Crystal & Space group & Case & Theory & Result \\
\hline
wurtzite aluminum nitride & - & complex formed by substitutional S on the N site and substitutional Zr on the Al site, q = 0, S = 1, approx. C3v & r²SCAN on HSE06 geometries & summed spin population Σρ(Al) 0.42 electrons; summed spin population Σρ(N) 0.41 electrons; summed spin population Σρ(S) 0.14 electrons; summed spin population Σρ(Zr) 1.03 electrons \\
alpha-alumina & R-3c & complex formed by substitutional Y on the Al site and substitutional Zr on the Al site, spin-1/2 center with charge 0 and roughly C3 symmetry & DFT-HSE06 & summed spin population Σρ(Al) 0.02 electrons; summed spin population Σρ(O) 0.27 electrons; summed spin population Σρ(Y) 0.10 electrons; summed spin population Σρ(Zr) 0.60 electrons \\